DFT results

Formula, Space group, Case, Functional, Remark, Result
OCH3-covered SiO2(101) in the α-cristobalite phase with an areal density of 4.9 OCH3/nm², -, "aniline adsorbed, slab cell with a surface area of 1.63 nm²", transition-state theory on ωB97M-V//r²SCAN+rVV10, not checked against measurements, Arrhenius activation energy of molecular desorption (250 °C) 0.53 eV; log10 of the rate constant of molecular desorption in s⁻¹ (150 °C) 10.5; log10 of the rate constant of molecular desorption in s⁻¹ (250 °C) 11.7; log10 of the rate constant of molecular desorption in s⁻¹ (350 °C) 12.5; log10 of the rate constant of molecular desorption in s⁻¹ (450 °C) 13.1
wurtzite GaN in which Zn replaces 4.17% of the cations and O replaces 4.17% of the anions, -, "fully relaxed Ga46Zn2N46O2 supercell, one special quasi-random structure", DFT-HSE06, the same calculation in r2SCAN+rVV10 missed its lab check, optical permittivity perpendicular to c 5.04; optical permittivity along c 5.17
β-Si3N4, P63/m, "O on N's site next to a vacancy of N, in the lowest form on its migration path", DFT-r2SCAN, a rival form or path lies close; the pair may not be bound; not checked against measurements, "lowest principal value of the elastic dipole (positive if it expands the crystal) (charge +2, Fermi level at the valence band top) -15.0 eV; middle principal value of the elastic dipole (positive if it expands the crystal) (charge +2, Fermi level at the valence band top) -4.6 eV; highest principal value of the elastic dipole (positive if it expands the crystal) (charge +2, Fermi level at the valence band top) 8.7 eV"
gas-phase reaction AlCl3 + HF → AlFCl2 + HCl, -, -, ωB97M(2)//PBE0-D3(BJ), -, reaction enthalpy at 298 K -23.6 kJ/mol
"PhSH adsorbed on Ru(0001), with a full layer of H in fcc hollows", -, "coverage 0.99 × 10¹⁴ cm⁻², molecular state", vdW-DF2, not checked against measurements, adsorption energy (negative if bound) -0.58 eV
"oxygen vacancy, amorphous InGaZnO4, 3 K/ps cooling", -, "number of atoms: 168, sample index: 6, Fermi level: CBM, reference: ½O2", DFT-r2SCAN, a learned potential made the glass; not checked against measurements, lowest formation energy plus long-range migration barrier (charge +2) 3.36 eV
reaction N2H4* + CH3O* → CH3OH* + NH2NH* on N-terminated ε-TaN(10-11), -, -, harmonic transition-state theory on r²SCAN+rVV10//rev-vdW-DF2, the same calculation in rev-vdW-DF2 missed its lab check on barriers, "log10 of the forward rate constant in s⁻¹ (200 °C, per site at unit coverages) 1.8; log10 of the forward rate constant in s⁻¹ (300 °C, per site at unit coverages) 3.8; log10 of the forward rate constant in s⁻¹ (400 °C, per site at unit coverages) 5.1; log10 of the backward rate constant in s⁻¹ (300 °C, per site at unit coverages) 6.2"
AlCl2 adsorbate on γ-phase TiAl(110) with Al termination, -, -, RPBE//rev-vdW-DF2, the same calculation in rev-vdW-DF2 missed its lab check, "formation energy (against Al(s), HCl(g) and H2(g)) -2.94 eV"
the reaction CoH(PF3)4(g) + 1/2 Si2Cl6(g) + H2(g) → CoSi(s) + 4 PF3(g) + 3 HCl(g), -, -, optB88-vdW//rev-vdW-DF2, "this method missed its lab check, putting depositions too far uphill", electronic reaction energy 3.35 eV; reaction free energy with each gas at 1 bar (200 °C) -0.28 eV; reaction free energy with each gas at 1 bar (300 °C) -0.97 eV; reaction free energy with each gas at 1 bar (400 °C) -1.65 eV
isolated system of one neutral fluorine atom and one neutral manganese atom, -, "vs. E_cm, classical scattering on the repulsive part of V(r), lowest state found", scalar-relativistic r²SCAN, not checked against measurements, momentum-transfer cross section (at 100 eV) 2.19 Å²; momentum-transfer cross section (at 300 eV) 1.24 Å²; momentum-transfer cross section (at 1000 eV) 0.619 Å²; momentum-transfer cross section (at 3000 eV) 0.271 Å²
the (210) surface of antipolar orthorhombic (Pbca) HfO2, -, "long axis a, bare, lowest termination found", r²SCAN+rVV10, not checked against measurements, surface energy 2.06 J/m²
"Pb/h-BN (one Pb atom, pristine unsupported monolayer)", -, at the site where it adsorbs, r²SCAN+rVV10, this method missed its lab check, distance from the sheet's mid-plane 2.84 Å
"antimony-doped ZrO2 in the polar Pca2_1 phase, Sb on 12.5% of cation sites with compensating V_O on 3.12% of O sites", -, "fully relaxed Zr28Sb4O62 supercell, one special quasi-random structure", DFT-r2SCAN, not checked against measurements, mean optical permittivity 5.19
H-passivated Si(001)-(2×1), -, "neutral As atom on Si's site, lateral cell area of 2.36 nm²", HSE06-D3(BJ)//r²SCAN+rVV10, r2SCAN+rVV10 missed its lab check; its electronic state is in doubt, segregation energy from the ninth atomic layer to the top atomic layer (negative if favourable) 0.34 eV; segregation energy from the ninth atomic layer to the second atomic layer (negative if favourable) 0.00 eV; segregation energy from the ninth atomic layer to the third atomic layer (between the dimer rows) (negative if favourable) 0.14 eV; segregation energy from the ninth atomic layer to the third atomic layer (under a dimer row) (negative if favourable) -0.07 eV; segregation energy from the ninth atomic layer to the fourth atomic layer (between the dimer rows) (negative if favourable) 0.09 eV; segregation energy from the ninth atomic layer to the fourth atomic layer (under a dimer row) (negative if favourable) 0.00 eV
CdTe, F-43m, "Cl on Te's site at the intrinsic stacking fault on (111), charge +1", PBEsol on r²SCAN geometries, not checked against measurements, "segregation energy (on the site nearest the fault plane, negative if bound, from the side of the polar fault on which the guest's energy is lower) -0.010 eV; segregation energy (on the lowest site near the fault, negative if bound, from the side of the polar fault on which the guest's energy is lower) -0.012 eV"
gaseous Ti(iPr)Cl3, -, name: trichloro(isopropyl)titanium, ωB97M-V without VV10//ωB97X-D3(BJ), -, dipole moment 2.56 D
decomposition of chemisorbed or physisorbed SiH2F to surface-bound SiHF and H on Ni/Si-terminated NiSi(111), -, -, optB88-vdW//rev-vdW-DF2, the same calculation in rev-vdW-DF2 missed its lab check, activation barrier from the adsorbed reactant 0.55 eV
"slab model of the orthorhombic Pca21 Hf0.5Zr0.5O2 (101) surface (free-standing, 8 cation layers)", -, "polar direction c, Hf/Zr/Hf/Zr plane sequence, each surface loses 3 O and gains as many NH per 37 Å² cell", LDA on r²SCAN+rVV10 geometries, not checked against measurements; includes the effect of the field from its faces' net charge; it may have no barrier to the lower form; only metastable, "excess energy per surface area (mean of both faces, relative to the crystal and free NH3 and H2O at 0 K) 3.450 J/m²; energy relative to the bulk monoclinic (P21/c) phase and free NH3 and H2O at 0 K 1033.9 meV per cation; energy change from the bare film (per O replaced by NH, taking up NH3 and giving off H2O, negative if favorable) 1.067 eV"
"S adsorbed on clean RuAl(110), coverage 1.0 nm⁻²", -, "reaction H2S(g) → S(surface) + H2(g), A = 1.00 nm² per surface cell", rev-vdW-DF2//r²SCAN+rVV10, r2SCAN+rVV10 missed its lab check; r2SCAN+rVV10's magnetism here may be an artefact, mean reaction energy (from zero up to this coverage) -2.13 eV
a-InGaZnO (In:Ga:Zn = 1:3:6), -, "O atom (bonded to 1 Ga and 3 Zn; to 1 Ga and 2 Zn without the defect; 3.49 Å from the defect) at interstitial H (charge +1; as a hydroxyl; nearest metals Zn at 2.4 Å, Ga at 2.4 Å, Ga at 2.5 Å, Ga at 2.5 Å and Zn at 2.6 Å)", DFT-r2SCAN, "not checked against measurements; a learned potential made the glass; includes a lasting rearrangement of the glass; without the cell's charged background, about 0.2 eV higher per unit of positive charge; with the core hole its sign may differ", initial-state O 1s binding-energy shift (relative to its element's mean in the defect-free film) -0.65 eV; initial-state O 1s binding-energy shift (relative to the same atom without the defect) -0.29 eV
"cadmium-doped ZrO2 in the polar Pca2_1 phase, Cd on 6.25% of cation sites with compensating V_O on 3.12% of O sites", -, "zero pressure, single Zr30Cd2O62 SQS realization, uniform (no nucleation or domain walls) switching through the tetragonal phase", r²SCAN+rVV10, -, mean travel of the anions relative to the cations 0.498 Å; effective charge of an anion over its travel -1.97 e
C11b MoSi2 (112)[1-10] symmetric tilt GB with Si on Mo sites, -, 1.22 solute atoms/nm², PBEsol + Landauer transport, "the same calculation in r2SCAN missed its lab check on pure metals' clean boundaries; may not be converged; sensitive to the cell, as the crystal has few channels", specific resistance added to the clean boundary's 6.5 fΩ m²; specific resistance 20.2 fΩ m²; mean electron reflection probability 74.4 %; Landauer conductance per area 0.03691 ×10¹⁵ S/m²
Hf substituting for W adjacent to V_S in free-standing monolayer 2H-WS2, -, -, r²SCAN+rVV10, such values missed their lab check, transition level above valence band (0/-1) 0.69 eV; transition level below conduction band (0/-1) 1.29 eV; transition level relative to the vacuum level (0/-1) -5.27 eV; transition level above valence band (-1/-2) 1.70 eV; transition level below conduction band (-1/-2) 0.27 eV; transition level relative to the vacuum level (-1/-2) -4.25 eV
monoclinic ZrO2, P2_1/c, "(O_{i}–H_{i}) defect complex, global-minimum configuration found for each charge state", DFT-HSE06, not checked against measurements, "relaxation volume (charge -1, Fermi level at the valence band top) 3.8 Å³; relaxation volume (charge -1, Fermi level at the conduction band bottom) 4.3 Å³; slope of the formation energy with tensile biaxial strain in the (001) plane (charge -1, Fermi level at the valence band top) -36 meV/%; slope of the formation energy with tensile strain under uniaxial stress along [100] (charge -1, Fermi level at the valence band top) 4 meV/%"
"Si(110), with one H on each top Si atom", -, "etch step (*Si)(*SiH)2Si(OH) + H2O(g) → (*SiH)2Si(OH)2 + *SiH (H2O breaking the Si-Si back bond), 1.25 nm² cell", r²SCAN+rVV10, -, zero-point correction to the activation barrier (from the adsorbed state) -0.02 eV; zero-point correction to the transition-state energy (relative to the separated reactants) 0.05 eV; zero-point correction to the adsorption energy before reaction 0.08 eV; zero-point correction to the reaction energy (from the separated reactants to the product) -0.01 eV
surface decomposition of CHCHCHCHCH* to CHCHCCHCH* + H* on the Al termination of θ-CuAl2(001), -, -, RPBE//rev-vdW-DF2, not checked against measurements, reaction energy (each species adsorbed separately) 0.01 eV
HfI4/α-MoO3(010) (clean surface), -, "coverage 0.77 × 10¹⁴ cm⁻², molecular state", r²SCAN+rVV10, "not checked against measurements; the gap nearly closes, so it's sensitive to the cell and method; at best metastable, as a reacted form is lower in r2SCAN+rVV10", adsorption energy (negative if bound) -0.62 eV
amorphous In-Ga-Zn oxide (In:Ga:Zn = 1:2:1), -, "H atom (neighbours Zn at 1.60 Å (which has 4 O); nearest O at 2.30 and 2.45 Å) at interstitial H (charge 0; as H on metal; nearest metals Zn at 1.6 Å, Ga at 2.6 Å, Zn at 3.2 Å, Ga at 3.4 Å and In at 3.4 Å)", HSE06 on r²SCAN geometries, a learned potential made the glass; the structure isn't a minimum in HSE06; this form is never the stable one in HSE06, isotropic ¹H hyperfine coupling 850 MHz; principal ¹H hyperfine value (smallest in size) 846 MHz; principal ¹H hyperfine value (middle in size) 851 MHz; principal ¹H hyperfine value (largest in size) 853 MHz
gas-phase reaction CH3CH2SH + cyclo[OSiH2OSiH2] → CH3CH2SSiH2OSiH2OH, -, second reactant: a molecular model of a siloxane ring of two Si; surface modeled: silica, PW6B95-D3(BJ)//ωB97X-D3(BJ), not checked against measurements, "activation enthalpy at 298 K (from separated reactants, singlet path) 75.8 kJ/mol"
single-layer NbOCl2 with the NbOI2-type structure, -, "at +2% strain along the metal-oxygen chain axis with the other axis held, in a form with the cell's two metals shifted opposite ways, on the polar form's lattice", r²SCAN+rVV10, not checked against measurements, energy relative to the polar form 17.26 meV per 8-atom cell
gas-phase reaction La(OH)3 → La(OH)2 + OH, -, -, PBE0-D3(BJ), -, La-O distance to the leaving ligand in the reactant 2.148 Å; total Wiberg-Mayer bond order to the leaving ligand 1.01; relaxed force constant of the bond that breaks 235 N/m; Bader charge on the leaving ligand in the reactant -0.74 e; electronic dissociation energy to unrelaxed fragments 503 kJ/mol
ZB InP, -, "Si_{P} center, net charge -1 per defect, number density 1 x 10^20/cm^3, scattering by free charge carriers excluded", HSE06 (partly with r²SCAN force constants) + T-matrix and Boltzmann transport, the same calculation in r2SCAN missed its lab check on dopants that give free carriers; the change in the bonds probably reaches beyond the atoms calculated, lattice thermal conductivity at 300 K (with only the defect's mass change) 71.6 W/(m K)